V3Sn (P4/mmm), As substituting for Sn, 1 in 8 by HSE06 => substitution energy -1.39 eV
rutile GeO2 (P42/mnm), Co substituting for Ge, 1 in 8 by r2SCAN (remark: doubtful) => substitution energy 2.45 eV
orthorhombic Ag₂BiO₃ (Pnn2, no. 34), Hg substitutional on Ag (3-fold site), 1 in every 8 substituted by MACE-MPA-0 (machine-learned potential) => substitution energy -0.26 eV
orthorhombic nickel monoboride (Cmcm, no. 63), Sn substitutional on Ni, 1 in every 12 substituted by HSE06 => substitution energy 5.14 eV